Computed values

Calculations on tetragonal ScPtPd2 in P4/mmm with PET-OMat-S (machine-learned potential) (remark: without LO-TO splitting) yield a highest-frequency Γ mode without LO–TO splitting of 206 cm⁻¹. Calculations on rhombohedral Zn2TiPbO6 in R3 with r2SCAN+rVV10 yield a harmonic average of the effective mass of holes over crystal directions of 2.428 m0. Calculations on tetragonal MgAg4P2 in P4_2/mnm with HSE06 yield a calculated electronic band gap of 0.00 eV. Calculations on InAl6N7 in R3m (+1% uniaxial strain along [0001], other dimensions held) with PBEsol yield a minimum optical phonon frequency ω_min at the Γ point (imaginary modes negative) of 66.49 cm⁻¹.